Formula	Case	Method	Remark	Result
hydroxylated hexagonal La2O3(0001) slab with a surface OH concentration of 10.0 nm⁻²	reaction O-H* + MoCl5 → O-MoCl4* + HCl at a full inhibitor layer of aniline (bound by aniline + OH* → C6H6N* + H2O; 3.3 per nm²), less one molecule per cell,, at a gas pressure of 10 Pa, in a 1.20 nm² simulation cell	transition-state theory on optB88-vdW//r²SCAN+rVV10	not checked against measurements; from a constrained structure, not a true saddle; other bonds change too; the adsorbed precursor is ionized, so this holds only at about one per cell; the slab has a lower form; the surface has many forms, and lower ones may exist; the true top may be higher; with estimated vibrations	log10 of the net rate per site in s⁻¹ at 250 °C, for this reaction in the absence of competing ones 4.1; log10 of the net rate per site in s⁻¹ at 400 °C, for this reaction in the absence of competing ones 4.1; log10 of the net rate per site in s⁻¹ at 550 °C, for this reaction in the absence of competing ones 4.0
W(110) (clean surface)	reaction Hf(NMe2)4 → Hf(NMe2)3* + NMe2* (Hf(NMe2)4 = tetrakis(dimethylamido)hafnium) at a full inhibitor layer of 1-octanethiol (bound by OctSH → C8H17S* + ½ H2; 6.1 per nm²), supercell area of 1.48 nm²	optB88-vdW//r²SCAN+rVV10	not checked against measurements; from a constrained structure, not a true saddle; the inhibitors move aside, over an unknown barrier	energy of the transition state with respect to the separated reactants 15.37 eV; transition-state energy relative to the adsorbed state 16.07 eV; shift of the transition-state energy by the inhibitor, inhibited less uninhibited surface, each at its best site 18.33 eV